Calculated properties

ScSbS$_3$ [P2$_1$/m]; HSE06+D3(BJ); ΔH$_f$: -1.32 eV/atom
V$_3$SnGe$_5$ (vanadium tin germanide) [C2]; PET-OMat-S (machine-learned potential); ΔH$_f$: -0.07 eV/atom
Zr2CoPt [Pmc21]; GGA-PBEsol; ΔH$_f$: -0.71 eV/atom
NbAs$_2$ (niobium arsenide) [C2/m]; MS2 (remark: doubtful: it includes the strain energy of another functional's geometry); ΔH$_f$: -0.63 eV/atom
ordered MnCo$_4$Al$_{2.5}$In$_{0.5}$ [P2/m]; GGA-PBEsol; ΔH$_f$: -0.34 eV/atom
Sc-Zr-Ni compound Sc$_2$Zr$_3$Ni$_2$ [C2/m]; HSE (remark: doubtful: it includes the strain energy of another functional's geometry); ΔH$_f$: -0.26 eV/atom
Al$_2$Si$_2$O$_7$ [C2/m]; WC (remark: doubtful: it includes the strain energy of another functional's geometry); ΔH$_f$: -2.85 eV/atom; vs measured: Al2Si2O7 (phase not stated): formation enthalpy -767.5 kcal/mol (298 K)
PtZr$_2$Si$_2$Ge [Pmn2$_1$]; HSE (remark: doubtful: it includes the strain energy of another functional's geometry); ΔH$_f$: -0.90 eV/atom
Mg-Zr-Cu compound Mg$_3$ZrCu$_4$ [R$\bar{3}$m]; r²SCAN; ΔH$_f$: -0.08 eV/atom
Ta$_3$Si$_5$C$_8$ [P3m1]; HSE; ΔH$_f$: 0.00 eV/atom
AgHg$_2$AlTe$_4$ (silver mercury aluminum telluride) [I$\bar{4}$2m]; rev-vdW-DF2 (remark: doubtful: it includes the strain energy of another functional's geometry); ΔH$_f$: -0.29 eV/atom
monoclinic AlNbO4 [C2/m]; SevenNet-0+D3(BJ) (machine-learned potential); ΔH$_f$: -2.81 eV/atom